Relaxed structures from a DFT study of a free-standing 0.63 nm thick (110) film of TaC (Fm-3m); 4 atomic layers

They can include metastable forms, forms that only their symmetry keeps from distorting, and reference structures, such as a clean host or a free molecule. Many lattices were held, and may come from another functional.

A film (4 C and 4 Ta atoms), relaxed in PBEsol:
8
Lattice="3.1587 0 0 0 4.4671 0 0 0 19.7" pbc="T T F"
C 1.579 0 7.505
Ta 1.579 2.234 7.686
Ta 0 0 8.983
C 0 2.234 9.039
C 1.579 0 10.661
Ta 1.579 2.234 10.717
Ta 0 0 12.014
C 0 2.234 12.195

A film (4 C and 4 Ta atoms), relaxed in r2SCAN:
8
Lattice="3.1587 0 0 0 4.4671 0 0 0 19.7" pbc="T T F"
C 1.579 0 7.491
Ta 1.579 2.234 7.666
Ta 0 0 8.967
C 0 2.234 9.024
C 1.579 0 10.676
Ta 1.579 2.234 10.733
Ta 0 0 12.034
C 0 2.234 12.209
